First-principles data

Formula & Space group & Case & measured & Functional & Remark & Result \\
\hline
cubic Co₂₁Sn₂B₆ & No. 225 & at 300 K & - & r²SCAN & metallic, and in good metals electrons carry most of the heat; the lattice part leaves out scattering by electrons, so may be too high & lattice thermal conductivity 5.5 W/m·K; κL (isotopically pure) 5.5 W/m·K; κL at 100 nm grain size 3.9 W/m·K; lattice heat diffusivity 1.5 mm²/s; CV/V 3.55 MJ/(m³ K); heat-capacity-weighted anharmonic linewidth (% of frequency) 1.1 \\
Na2Ti3Cl8 & C2/m & at 300 K & - & r2SCAN+U & - & lattice thermal conductivity 1.7 W/m·K; κL (isotopically pure) 1.7 W/m·K; κL at 100 nm grain size 1.4 W/m·K; lattice heat diffusivity 1.1 mm²/s; CV/V 1.59 MJ/(m³ K); heat-capacity-weighted anharmonic linewidth (% of frequency) 3.2 \\
orthorhombic calcium bismuth tantalate & - & at 300 K & - & r²SCAN & - & lattice thermal conductivity 1.5 W/m·K; κL (isotopically pure) 1.5 W/m·K; κL at 100 nm grain size 1.5 W/m·K; lattice heat diffusivity 0.62 mm²/s; CV/V 2.47 MJ/(m³ K); heat-capacity-weighted anharmonic linewidth (% of frequency) 4.5 \\
tetragonal BaInAlTe₄ & No. 125 & at 600 K & - & r2SCAN+rVV10 & - & phononic part of the thermal conductivity for heat flow along the crystallographic a axis 0.77 W/m·K; κ_lat (b axis) 0.77 W/m·K; phonon thermal conductivity parallel to c 1.1 W/m·K \\
Na4FePtO6 & C2 & at 600 K & - & r2SCAN+U & - & phononic part of the thermal conductivity for heat flow along the crystallographic a axis 3.1 W/m·K; κ_lat (b axis) 2.7 W/m·K; phonon thermal conductivity parallel to c 2.2 W/m·K \\
trigonal CaHfWO₆ & No. 163 & at 600 K & - & r²SCAN & - & lattice thermal conductivity 2.3 W/m·K; κL (isotopically pure) 2.3 W/m·K; κL at 100 nm grain size 2.0 W/m·K; lattice heat diffusivity 0.82 mm²/s; CV/V 2.86 MJ/(m³ K); heat-capacity-weighted anharmonic linewidth (% of frequency) 6.2 \\
rhombohedral In₄SnSe₈ & No. 160 & at 300 K & - & r2SCAN+rVV10 & - & phononic part of the thermal conductivity for heat flow along the crystallographic a axis 1.6 W/m·K; κ_lat (b axis) 1.6 W/m·K; phonon thermal conductivity parallel to c 1.8 W/m·K \\
monoclinic lead selenide (PbSe) & No. 8 & at 300 K & PbSe (Fm-3m): thermal conductivity = 0.017 W/(cm K), or 1.7 W/(m K) (298 K, lattice part) & r2SCAN+rVV10 & - & lattice thermal conductivity 0.83 W/m·K; κL (isotopically pure) 0.83 W/m·K; κL at 100 nm grain size 0.68 W/m·K; lattice heat diffusivity 0.60 mm²/s; CV/V 1.37 MJ/(m³ K); heat-capacity-weighted anharmonic linewidth (% of frequency) 3.2 \\
francisite-type BiCu₃O₂(SeO₃)₂I & - & at 300 K & - & r2SCAN+rVV10 & - & lattice thermal conductivity 2.0 W/m·K; κL (isotopically pure) 2.0 W/m·K; κL at 100 nm grain size 1.6 W/m·K; lattice heat diffusivity 0.91 mm²/s; CV/V 2.20 MJ/(m³ K); heat-capacity-weighted anharmonic linewidth (% of frequency) 2.8 \\
gamma-Nb₄N₃ & - & at 600 K & - & r²SCAN & metallic, and in good metals electrons carry most of the heat; by r2SCAN, their part is 20 W/(m K) at 300 K; the lattice part leaves out scattering by electrons, so may be too high & phononic part of the thermal conductivity for heat flow along the crystallographic a axis 13 W/m·K; κ_lat (b axis) 13 W/m·K; phonon thermal conductivity parallel to c 10 W/m·K \\
monoclinic BiAuO₂ & No. 11 & at 300 K & - & r2SCAN+rVV10 & - & phononic part of the thermal conductivity for heat flow along the crystallographic a axis 6.2 W/m·K; κ_lat (b axis) 5.4 W/m·K; phonon thermal conductivity parallel to c 3.8 W/m·K \\
monoclinic Al₂CrO₅ & No. 15 & at 300 K & - & r2SCAN+U & - & phononic part of the thermal conductivity for heat flow along the crystallographic a axis 14 W/m·K; κ_lat (b axis) 14 W/m·K; phonon thermal conductivity parallel to c 17 W/m·K \\
BaAu2GeSe4 & I222 & at 300 K & - & r2SCAN+rVV10 & - & lattice thermal conductivity 0.97 W/m·K; κL (isotopically pure) 0.98 W/m·K; κL at 100 nm grain size 0.80 W/m·K; lattice heat diffusivity 0.67 mm²/s; CV/V 1.45 MJ/(m³ K); heat-capacity-weighted anharmonic linewidth (% of frequency) 3.1 \\
monoclinic NiFeS₄ & No. 14 & at 300 K & - & r²SCAN & - & phononic part of the thermal conductivity for heat flow along the crystallographic a axis 17 W/m·K; κ_lat (b axis) 18 W/m·K; phonon thermal conductivity parallel to c 18 W/m·K \\
YCrIrO6 & P-31c & at 300 K & - & r2SCAN+U & - & lattice thermal conductivity 7.8 W/m·K; κL (isotopically pure) 7.8 W/m·K; κL at 100 nm grain size 5.1 W/m·K; lattice heat diffusivity 3.0 mm²/s; CV/V 2.60 MJ/(m³ K); heat-capacity-weighted anharmonic linewidth (% of frequency) 1.2 \\
rhombohedral ordered In₀.₅Ga₀.₅O & No. 166 & at 600 K & - & r²SCAN & metallic, and in good metals electrons carry most of the heat; the lattice part leaves out scattering by electrons, so may be too high & lattice thermal conductivity 8.2 W/m·K; κL (isotopically pure) 8.2 W/m·K; κL at 100 nm grain size 6.0 W/m·K; lattice heat diffusivity 2.7 mm²/s; CV/V 3.09 MJ/(m³ K); heat-capacity-weighted anharmonic linewidth (% of frequency) 4.0 \\